Simulation summary

1. HfMoN2 (space group P-6m2), (11-20) surface, 7.2 Å film: PBE D(E) averaged from about 0.2 eV below to about 0.2 eV above EF 0.316 states/eV per atom
2. Pb₂Pd (space group No. 140), (101) facet, 6.8 Å film: r²SCAN D(E) averaged from about 0.2 eV below to about 0.2 eV above EF 0.748 states/eV per atom
3. WTiO4 (space group I-4m2), (100) surface, 7.9 Å film: PBE D(E) averaged from about 0.2 eV below to about 0.2 eV above EF 0.145 states/eV per atom
4. BaAl4 (space group I4/mmm), (100) surface, 11.3 Å film: PBEsol D(E) averaged from about 0.2 eV below to about 0.2 eV above EF 0.435 states/eV per atom
5. Heusler Co₂FeSi, (110) facet, 7.8 Å film: WC D(E) averaged from about 0.2 eV below to about 0.2 eV above EF 0.621 states/eV per atom, spin polarisation in the vicinity of the Fermi level -17.76 %, maximum local spin moment 2.865 Bohr magnetons
6. Hg₃Li (space group No. 194), (0001) facet, 12.0 Å film: PBEsol (remark: doubtful) D(E) averaged from about 0.2 eV below to about 0.2 eV above EF 0.423 states/eV per atom
7. FeB-type TiSi (space group Pnma), (100) surface, 9.8 Å film: PBEsol D(E) averaged from about 0.2 eV below to about 0.2 eV above EF 0.577 states/eV per atom
8. NRu₂ (space group No. 166): r²SCAN D(E) averaged from about 0.2 eV below to about 0.2 eV above EF 1.063 states/eV per atom, mean Fermi speed 4.336 10⁵ m/s
9. Cu2Sb-type MnAlGe (space group P4/nmm): PBEsol D(E) averaged from about 0.2 eV below to about 0.2 eV above EF 0.562 states/eV per atom, spin polarisation in the vicinity of the Fermi level -49.78 %, maximum local spin moment 1.734 Bohr magnetons; vs expt.: ordered moment 1.7 μB (Cu2Sb type, for Mn, M(I) site)
10. fcc Au, (111) facet, 9.4 Å film: PBE D(E) averaged from about 0.2 eV below to about 0.2 eV above EF 0.311 states/eV per atom
11. L12 NbCo3 (space group Pm-3m), (111) surface, 10.3 Å film: PBEsol D(E) averaged from about 0.2 eV below to about 0.2 eV above EF 1.424 states/eV per atom
12. CoRu (space group No. 123), (110) facet, 10.8 Å film: PBEsol D(E) averaged from about 0.2 eV below to about 0.2 eV above EF 1.601 states/eV per atom, spin polarisation in the vicinity of the Fermi level -0.48 %, maximum local spin moment 0.873 Bohr magnetons
13. N₂NbTi (space group No. 187): PBEsol D(E) averaged from about 0.2 eV below to about 0.2 eV above EF 0.634 states/eV per atom, mean Fermi speed 2.427 10⁵ m/s, maximum local spin moment 0.000 Bohr magnetons
14. Fe₂NiPt (space group No. 47), (110) facet, 4.3 Å film: PBE D(E) averaged from about 0.2 eV below to about 0.2 eV above EF 1.089 states/eV per atom, spin polarisation in the vicinity of the Fermi level -61.59 %, maximum local spin moment 2.872 Bohr magnetons
15. β-Ge₂Mo (space group No. 139), (101) facet, 9.3 Å film: r²SCAN D(E) averaged from about 0.2 eV below to about 0.2 eV above EF 0.521 states/eV per atom
16. OPaS (space group No. 216): r²SCAN D(E) averaged from about 0.2 eV below to about 0.2 eV above EF 1.099 states/eV per atom, mean Fermi speed 1.678 10⁵ m/s
17. MnPtTe₂ (space group No. 164), (101̄0) facet, 11.1 Å film: PBE D(E) averaged from about 0.2 eV below to about 0.2 eV above EF 0.478 states/eV per atom, spin polarisation in the vicinity of the Fermi level 17.01 %, maximum local spin moment 4.177 Bohr magnetons
18. NbO₄Ti (space group No. 65), (100) facet, 13.2 Å film: PBEsol D(E) averaged from about 0.2 eV below to about 0.2 eV above EF 0.471 states/eV per atom
19. C₂Hf₃N, (001) film, about 14 Å thick: PBEsol D(E) averaged from about 0.2 eV below to about 0.2 eV above EF 0.163 states/eV per atom
20. CHfMoN (space group No. 156): PBEsol D(E) averaged from about 0.2 eV below to about 0.2 eV above EF 0.374 states/eV per atom, mean Fermi speed 3.475 10⁵ m/s
21. CuO (space group No. 131), (101) facet, 7.6 Å film: r²SCAN D(E) averaged from about 0.2 eV below to about 0.2 eV above EF 0.674 states/eV per atom
22. IrSnO4 (space group Cmmm), (100) surface, 10.0 Å film: PBE (remark: doubtful) D(E) averaged from about 0.2 eV below to about 0.2 eV above EF 0.629 states/eV per atom, spin polarisation in the vicinity of the Fermi level 7.62 %, maximum local spin moment 0.212 Bohr magnetons
23. PdAu2 (space group I4/mmm), (001) surface, 17.8 Å film: LDA D(E) averaged from about 0.2 eV below to about 0.2 eV above EF 0.408 states/eV per atom
24. AgCuSn, (001) film, about 13 Å thick: r2SCAN+D3(BJ) (remark: doubtful) D(E) averaged from about 0.2 eV below to about 0.2 eV above EF 0.325 states/eV per atom
25. CsCl-type CoFe, (110) facet, 5.9 Å film: PBEsol D(E) averaged from about 0.2 eV below to about 0.2 eV above EF 0.750 states/eV per atom, spin polarisation in the vicinity of the Fermi level -55.75 %, maximum local spin moment 2.816 Bohr magnetons
26. Ge₂Si₂TaTi (space group No. 5): LDA D(E) averaged from about 0.2 eV below to about 0.2 eV above EF 0.285 states/eV per atom
27. PdAuSn8 (space group C222), (010) surface, 17.7 Å film: RPBE D(E) averaged from about 0.2 eV below to about 0.2 eV above EF 0.460 states/eV per atom
28. Ge₆NbTa₂ (space group No. 21), (001) facet, 20.4 Å film: LDA D(E) averaged from about 0.2 eV below to about 0.2 eV above EF 0.572 states/eV per atom
29. rutile-type O₂W, (100) facet, 5.0 Å film: PBEsol D(E) averaged from about 0.2 eV below to about 0.2 eV above EF 0.518 states/eV per atom
30. Al₅In₂ (space group No. 166), (112̄0) facet, 4.6 Å film: PBE (remark: doubtful) D(E) averaged from about 0.2 eV below to about 0.2 eV above EF 0.481 states/eV per atom
31. B20 NiSi (space group P213), (001) surface, 11.3 Å film: PBEsol D(E) averaged from about 0.2 eV below to about 0.2 eV above EF 0.364 states/eV per atom
32. IrSn₄ (space group No. 68), (110) facet, 11.3 Å film: PBE D(E) averaged from about 0.2 eV below to about 0.2 eV above EF 0.406 states/eV per atom